{"compound": "CHCHNH2(a) → CHCHNH(a) + H(a) on NiAl(110)-Al/Ni", "method": "r²SCAN+rVV10//rev-vdW-DF2", "remark": "the same calculation in rev-vdW-DF2 missed its lab check", "Ea from the adsorbed reactant [eV]": 0.70}
{"compound": "reactant complex of the gas-phase ligand exchange Si(CH3)3(N(CH3)2) + AlCl3 → SiCl(CH3)3 + Al(N(CH3)2)Cl2", "system": "singlet", "method": "PW6B95-D3(BJ)//ωB97X-D3(BJ)", "remark": "not checked against measurements", "enthalpy relative to the separated reactants at 298 K [kJ mol⁻¹]": -171.4}